The (110) surface of Heusler Ni2MnSn (Fm-3m) (4.2 Å film) was studied in DFT-PBEsol, where its average nearest-neighbor distance ⟨d_NN⟩ equals 2.474 angstrom, its film thickness measured between the outermost atomic centers equals 2.613 angstrom and its shortest interatomic distance equals 2.431 angstrom.

Within rVV10, a two-dimensional structure of monoclinic GeSSeSn (Pm, No. 6) (4-layer) is found to have an average nearest-neighbor distance ⟨d_NN⟩ of 2.586 angstrom, a vertical distance between the top and bottom atoms of 19.76 angstrom and an average layer-to-layer distance of 5.692 angstrom.

The (0001) surface plane of trigonal Al3Cu2 (P-3m1, No. 164) (10.1 Å thick layer) was studied in DFT-PBE, where its average nearest-neighbor distance ⟨d_NN⟩ equals 2.507 angstrom, its film thickness measured between the outermost atomic centers equals 8.561 angstrom and its shortest interatomic distance equals 2.484 angstrom.

Within DFT-PBEsol, the (111) surface plane of pyrite-type platinum diantimonide (Pa-3, No. 205) (11.2 Å thick layer) (remark: doubtful: the cells may differ in a second way, such as a distortion that only some of them made, so their differences needn't come from the stated change) is found to have an average nearest-neighbor distance ⟨d_NN⟩ of 2.674 angstrom, a film thickness measured between the outermost atomic centers of 9.631 angstrom and a shortest interatomic distance of 2.637 angstrom.

Within DFT-PBE, the (11-20) surface plane of rhombohedral ordered GaP0.2As0.8 (R3m, No. 160) (6.0 Å thick layer) is found to have an average nearest-neighbor distance ⟨d_NN⟩ of 2.444 angstrom, a film thickness measured between the outermost atomic centers of 4.563 angstrom and a shortest interatomic distance of 2.346 angstrom.

Within DFT-PBEsol, the (11-20) surface plane of trigonal Hg2MgS2Se (P3m1, No. 156) (8.4 Å thick layer) is found to have an average nearest-neighbor distance ⟨d_NN⟩ of 2.473 angstrom, a film thickness measured between the outermost atomic centers of 7.166 angstrom and a shortest interatomic distance of 2.395 angstrom.

The (11-20) surface plane of rhombohedral ordered Mg0.5Zn0.5O (R3m, No. 160) (6.5 Å thick layer) was studied in DFT-PBEsol, where its average nearest-neighbor distance ⟨d_NN⟩ equals 1.904 angstrom, its film thickness measured between the outermost atomic centers equals 4.874 angstrom and its shortest interatomic distance equals 1.852 angstrom.

The (001) surface plane of δ′-dititanium nitride (I4_1/amd, No. 141) (11.0 Å thick layer) was studied in DFT-PBEsol, where its average nearest-neighbor distance ⟨d_NN⟩ equals 2.038 angstrom, its film thickness measured between the outermost atomic centers equals 9.012 angstrom and its shortest interatomic distance equals 2.002 angstrom.